r2SCAN+rVV10 gives amorphous Ge13Se87 (remark: a learned potential made the glass; this method failed its lab check; its conductivities tend to be low) a thermal conductivity (Allen-Feldman, 100 K) of 0.116 W/m·K, a thermal conductivity (Allen-Feldman, 150 K) of 0.122 W/m·K, a thermal conductivity (Allen-Feldman, 200 K) of 0.124 W/m·K, a thermal conductivity (Allen-Feldman, 250 K) of 0.126 W/m·K, a thermal conductivity (Allen-Feldman, 400 K) of 0.127 W/m·K and a thermal conductivity (Allen-Feldman, 500 K) of 0.127 W/m·K.
r2SCAN+rVV10 gives amorphous Ga20Ge18S50Se12 (remark: a learned potential made the glass; this method failed its lab check; its conductivities tend to be low) a thermal conductivity (Allen-Feldman, 600 K) of 0.246 W/m·K.
r2SCAN+rVV10 gives amorphous Si39B45H16 (1.946 g/cc) (remark: a learned potential made the glass; this method failed its lab check; its conductivities tend to be low) a thermal conductivity (Allen-Feldman, 600 K) of 0.584 W/m·K.
r2SCAN+rVV10 gives amorphous C69H31 at 1.988 g/cm³ (remark: a learned potential made the glass; this method failed its lab check; its conductivities tend to be low) a thermal conductivity (Allen-Feldman, 100 K) of 0.401 W/m·K, a thermal conductivity (Allen-Feldman, 150 K) of 0.664 W/m·K, a thermal conductivity (Allen-Feldman, 200 K) of 0.905 W/m·K, a thermal conductivity (Allen-Feldman, 250 K) of 1.11 W/m·K, a thermal conductivity (Allen-Feldman, 400 K) of 1.56 W/m·K and a thermal conductivity (Allen-Feldman, 500 K) of 1.75 W/m·K.
r2SCAN+rVV10 predicts that amorphous Ge40Se38Te22 (remark: a learned potential made the glass; this method failed its lab check; its conductivities tend to be low) has a thermal conductivity (Allen-Feldman, 600 K) of 0.157 W/m·K.
r2SCAN+rVV10 predicts that amorphous B55C45 (1.719 g/cc) (remark: a learned potential made the glass; this method failed its lab check; its conductivities tend to be low) has a thermal conductivity (Allen-Feldman, 600 K) of 1.82 W/m·K.
r2SCAN+rVV10 gives amorphous As29Ge10In9Se52 (remark: a learned potential made the glass; this method failed its lab check; its conductivities tend to be low) a thermal conductivity (Allen-Feldman, 600 K) of 0.156 W/m·K.
r2SCAN+rVV10 predicts that amorphous 74ZnO-26MgO (mol%) (remark: a learned potential made the glass; this method failed its lab check; its conductivities tend to be low) has a thermal conductivity (Allen-Feldman, 600 K) of 0.910 W/m·K.